Calculated properties

Q: What does BEEF-vdW give for orthorhombic BaTaN3 (#63) (remark: doubtful)?
A: The average electron effective mass is 0.57 m_0.

Q: What does GGA-PBEsol give for Rb2BaSn2Te4 (C2/m)?
A: The average electron effective mass is 0.22 m_0.

Q: What does vdW-DF3-opt1 give for Cs3Nb2BiO9 (P-3m1) (remark: doubtful: the gap is so narrow that the bands may be inverted)?
A: The average electron effective mass is 0.34 m_0.

Q: What does GGA-PBEsol give for monoclinic MgHgZn2TeSe3 (#8)?
A: The average electron effective mass is 0.08 m_0.

Task: estimate the SCAN+rVV10 result for tetragonal MgAg2SiS4 (#121).
Answer: average electron effective mass 0.25 m_0

Q: What does mTASK give for Na3GaP2O8 (C2/m)?
A: The average electron effective mass is 0.69 m_0.

Task: estimate the GGA-PBEsol result for rhombohedral InScO3 (#161).
Answer: average electron effective mass 0.39 m_0

Task: estimate the GGA-PBEsol result for monoclinic CsClF2 (#12).
Answer: average electron effective mass 1.46 m_0